DFT results

According to GGA-PBEsol, SnPbSeTe [P21/m] (2 + 2 superlattice) has an average distance between Sn and its 6 nearest neighbours of 3.071 Å and an average distance between Pb and its 6 nearest neighbours of 3.124 Å.

At the GGA-PBE level, SnHf2SiO8 [Pc, monoclinic] (superlattice period 2 + 2) shows an average distance between Sn and its 6 nearest neighbours of 2.072 Å and an average distance between Si and its 6 nearest neighbours of 1.866 Å.